Computed values

r²SCAN+rVV10 gives MgZrN2 (R-3m) a rigidity modulus of 137 GPa and a modulus of elasticity of 333 GPa. r2SCAN meta-GGA gives VNi2Ir (I-4m2) a rigidity modulus of 120 GPa and a modulus of elasticity of 313 GPa. r²SCAN+U gives MgAs2O6 (P-31m) (nonmagnetic calculation) a rigidity modulus of 90.9 GPa and a modulus of elasticity of 227 GPa. r²SCAN+rVV10 gives Bi4Sb2Se9 (P-3m1) a rigidity modulus of 21 GPa and a modulus of elasticity of 53 GPa.